First-principles data

| crystal | symmetry | system | theory | remark | result | measured |
|---|---|---|---|---|---|---|
| GdTaRu2 | Fm-3m | - | DFT (r2SCAN) | the magnetic order is undecided | net moment 1.75 μB per atom | - |
| tetragonal yttrium bismuth oxide (Y3BiO3) | P4_2/mnm | temperature: 300 | Boltzmann equation in PET-MAD, on a structure that the potential relaxed and DFT didn't | - | mean width of the phonons, as a share of their frequency, at 300 K by the Boltzmann equation in a learned potential 12.74 % | - |
| aluminum nitride (AlN) | - | (11-20) slab | DFT (r2SCAN) | - | surface energy 2.51 J/m² | - |
| tetragonal bismuth aluminum sulfide (BiAl2S4) | P4/nnc | - | DD-r2SCANH with spin-orbit coupling | - | excess of the least direct gap over the band gap by DD-r2SCANH 0.09 eV | - |
| rhombohedral Sr-Sn-Bi compound SrSn2Bi2 | R-3m | - | DFT (r2SCAN) | - | volume 34.5 Å³ per atom | - |
| monoclinic gadolinium iron iridium boride (Gd2FeIrB4) | P2_1/m | (111) slab | r2SCAN+rVV10 | - | surface energy 2.31 J/m² | - |
| trigonal magnesium cadmium telluride (Mg2CdTe3) | P3m1 | - | hybrid DFT (HSE06) | - | theoretical band gap 2.44 eV | - |
| rhombohedral magnesium hafnium tungsten oxide (MgHfWO6) | R3 | - | DFT (r2SCAN) | - | hydrostatic piezoelectric coefficient 3.5 pC/N; least principal strain coefficient in a field along the polar axis -0.5 pC/N; largest piezoelectric shear coefficient 29.8 pC/N; largest coupling of a shear thickness vibration 23.2 % | - |
| rhombohedral BiSe3Si | R-3 | - | r2SCAN+rVV10 | - | volume 27.4 Å³ per atom | - |
| cubic ordered Hf0.5Zr0.5Ru | Fm-3m | - | DFT (r2SCAN) | - | bulk modulus 202 GPa | - |
| Cs7LiPb8 | C2/c | - | r2SCAN+rVV10 | - | density 6.00 g/cm³; energy above competing phases 49 meV/atom; cohesive energy 2.35 eV/atom | - |
| ZrTiB4 | P6/mmm | (10-12) surface | DFT (r2SCAN) | - | surface energy 3.06 J/m² | - |
| tetragonal Y-Mg-Zr compound YMg4Zr4 | I4/mmm | - | DFT (r2SCAN) | - | bulk modulus 55 GPa | - |
| cubic strontium aluminum niobium oxide (Sr2AlNbO6) | Fm-3m | temperature: 300, grain: 20 | DFT (r2SCAN) | - | lattice thermal conductivity in its best direction at 300 K by the Boltzmann equation in r2SCAN 8.89 W/(m K); mean lattice thermal conductivity with one isotope of each element at 300 K by the Boltzmann equation in r2SCAN 8.91 W/(m K); share of the heat-carrying phonons' scattering that is by four-phonon collisions at 300 K by the Boltzmann equation in r2SCAN 17.6 %; free path beyond which half of the heat is carried at 300 K by the Boltzmann equation in r2SCAN 6.7 nm; lattice thermal conductivity along a at 300 K by the Boltzmann equation in r2SCAN 8.89 W/(m K); lattice thermal conductivity along b at 300 K by the Boltzmann equation in r2SCAN 8.89 W/(m K) | - |
| CaCO3 | C2 | - | DFT (r2SCAN) | - | bulk modulus 71 GPa | CaCO3 (calcite, R-3c): bulk modulus 76.8 GPa (isotropic polycrystalline average) |
| LiRhO2 | I41/amd | - | DFT (r2SCAN) | - | density 6.19 g/cm³; energy above competing phases 106 meV/atom; cohesive energy 4.49 eV/atom; states at Fermi level 0.20 per eV per atom | - |
| monoclinic cesium tin phosphide (Cs5SnP3) | P2_1/c | temperature: 300 | DFT-PBEsol | - | lattice thermal conductivity along c at 300 K by the Boltzmann equation in PBEsol 0.21 W/(m K) | - |
| monoclinic Ge2Ir3Te | P2_1/c | - | DFT (LDA) | - | volume 16.6 Å³ per atom | - |
| tetragonal Nb-Al compound NbAl | P4/mmm | - | DFT (r2SCAN) | - | volume 16.7 Å³ per atom | - |
| tetragonal Hf-Nb-Tc compound Hf2Nb9Tc | P4/mmm | - | DFT (r2SCAN) | - | density 9.80 g/cm³; energy above competing phases 21 meV/atom; cohesive energy 6.48 eV/atom; states at Fermi level 1.24 per eV per atom | - |
| GeSiO4 | Cmmm | - | hybrid DFT (HSE06) | - | theoretical band gap 5.37 eV | - |
| tetragonal CdCu2S4Si | I-42m | temperature: 600, bands: hse06, doping: 21 | Boltzmann transport at a constant relaxation time (r2SCAN's bands fitted to HSE06's, with spin-orbit coupling) | - | peak power factor with electrons at 600 K for 10 fs 5.3 μW/(cm K²); peak power factor with electrons at 600 K for 10 fs along the best axis 5.7 μW/(cm K²); ratio of the best axis's peak power factor with electrons at 600 K to the worst axis's at that doping 1.3; Seebeck coefficient with 10²¹ holes per cm³ at 600 K from the bands alone 187 μV/K; conductivity mass with 10²¹ holes per cm³ at 600 K 1.38 mₑ; complexity factor with 10²¹ holes per cm³ at 600 K 5.5 | - |
| Nd2Cd3Zn3Ge3 | P-62m | - | DFT (r2SCAN) | 4f moments left out | net moment 0.00 μB per atom | - |
| B2AsP | I-42d | temperature: 300 | hybrid DFT (HSE06) | - | lattice thermal conductivity in its best direction at 300 K by the Boltzmann equation in HSE06 293.12 W/(m K); mean lattice thermal conductivity with one isotope of each element at 300 K by the Boltzmann equation in HSE06 306.56 W/(m K); share of the heat-carrying phonons' scattering that is by four-phonon collisions at 300 K by the Boltzmann equation in HSE06 3.0 %; free path beyond which half of the heat is carried at 300 K by the Boltzmann equation in HSE06 792.3 nm; lattice thermal conductivity along a at 300 K by the Boltzmann equation in HSE06 293.12 W/(m K); lattice thermal conductivity along b at 300 K by the Boltzmann equation in HSE06 293.12 W/(m K) | - |
| CsRb3Ir4Ta4O24 | P312 | - | Boltzmann equation in r2SCAN | without scattering by spins | ratio of the best direction's lattice thermal conductivity to the worst's at 300 K by the Boltzmann equation in r2SCAN 4.59; lattice thermal conductivity in its worst direction at 300 K by the Boltzmann equation in r2SCAN 0.48 W/(m K); mean lattice thermal conductivity in r2SCAN at 300 K 1.64 W/(m K) | - |
| Y2Hf3N6 | C2/m | temperature: 300 | Boltzmann equation in PET-OMAD, on a structure that the potential relaxed and DFT didn't | - | mean lattice thermal conductivity at 300 K by the Boltzmann equation in a learned potential 2.49 W/(m K); lattice thermal conductivity in its best direction at 300 K by the Boltzmann equation in a learned potential 2.85 W/(m K); lattice thermal conductivity in its worst direction at 300 K by the Boltzmann equation in a learned potential 2.25 W/(m K); ratio of the best direction's lattice thermal conductivity to the worst's at 300 K by the Boltzmann equation in a learned potential 1.27; mean lattice thermal conductivity with one isotope of each element at 300 K by the Boltzmann equation in a learned potential 2.49 W/(m K); mean width of the phonons, as a share of their frequency, at 300 K by the Boltzmann equation in a learned potential 4.41 % | - |
| HfTa5N3 | Cm | - | DFT (r2SCAN) | - | volume 13.5 Å³ per atom | - |
| α-P2Zn3 | P4_2/nmc | - | DFT (r2SCAN) | - | bulk modulus 74 GPa | - |
| CsCl-type AlNi(221) slab | - | spin-restricted | DFT (r2SCAN) | - | surface energy 2.11 J/m² | - |
| Mg3InP3 | R3m | - | hybrid DFT (HSE06) | - | net moment 0.00 μB per atom | - |
| cubic zinc iridium selenide (ZnIr2Se4) | Fd-3m | temperature: 600, bands: hse06, carriers: electrons, doping: 19 | AMSET without the carriers' screening of phonons (r2SCAN's bands fitted to HSE06's, with spin-orbit coupling) | - | mobility of electrons at 600 K by AMSET 197 cm²/(V s); mobility of electrons at 600 K by AMSET along the second-best axis 197 cm²/(V s); share of polar phonons in the pure crystal's scattering of electrons at 600 K 88 %; rate at which polar phonons scatter electrons in the pure crystal at 600 K 16.5 per ps; mobility with 10¹⁹ electrons per cm³ at 600 K by AMSET 134 cm²/(V s); conductivity with 10¹⁹ electrons per cm³ at 600 K by AMSET 214 S/cm | - |
| orthorhombic CsF9NaO2Y3(100) slab | Ama2 | - | r2SCAN+rVV10 | may be polar | surface energy 0.83 J/m² | - |